Calculated properties

## amorphous Te45As25Se25Sb5
r²SCAN+rVV10 results
remark: a learned potential made the glass
mass per unit volume: 5.185 g cm⁻³
elastic modulus: 17.0 GPa
average CN: 2.37
average bond distance: 2.623 Å
formation energy: 0.0463 eV atom⁻¹

## amorphous Si0.69Ba0.31O1.25N0.29
r²SCAN+rVV10 results
remark: a learned potential made the glass
mass per unit volume: 3.661 g cm⁻³
elastic modulus: 67.1 GPa
average coordination number of the cations: 5.08
average bond distance: 2.203 Å
formation energy: -2.72 eV atom⁻¹